Simulation summary

1. Cs4Ge(P2Se6)2 (Pca2_1, No. 29): B3LYP (remark: it relaxed far from the starting structure) calculated least direct gap 2.74 eV
2. rock-salt RbF: rev-vdW-DF2 isotropic shear modulus 14.8 GPa, isotropic Young's modulus 38.0 GPa, isotropic Poisson's ratio 0.281, elastic constant C11 63.6 GPa, elastic constant C12 11.6 GPa, elastic constant C13 11.6 GPa; vs experiment: shear modulus = 13 GPa (rocksalt), Young's modulus = 33.35 GPa (NaCl structure, polycrystal, 298 K, Voigt-Reuss-Hill average of single-crystal constants, from single-crystal elastic constants), Poisson's ratio = 0.299 (rock salt, 295 K, Hill average of single-crystal constants, ultrasonic pulse), C11 = 55.2 GPa (NaCl type, single crystal, 298 K), C12 = 14 GPa (295 K)
3. LiCrGe2O6 (P21/c): r²SCAN+U calculated least direct gap 3.20 eV
4. GdAs (Fm-3m, No. 225): HSE06+D3 (remark: in its own antiferromagnetic order) net magnetic moment 0.00 μB/atom